First-principles data

compound & space group & case & method & remark & mean distance to the nearest neighbour [Å] & distance between the film's outermost nuclei [Å] & shortest distance between two atoms [Å] \\
\hline
Cd2ZnS2Se & Imm2 & (010) surface, 6.1 Å film & DFT (PBEsol) & - & 2.389 & 4.130 & 2.322 \\
CdMnTe$_{2}$ & P$\bar{3}$m1, No. 164 & (10$\bar{1}$0) slab, 11.0 Å thin film & DFT (PBE) & not the ground state & 2.906 & 9.880 & 2.823 \\
MgSnO2 & P21/m & (010) surface, 5.3 Å film & DFT (PBEsol) & - & 2.014 & 3.647 & 1.967 \\
ordered Cd$_{0.5}$Zn$_{0.5}$O & Pmn2$_{1}$, No. 31 & (100) slab, 5.1 Å thin film & DFT (PBEsol) & - & 1.962 & 3.589 & 1.872 \\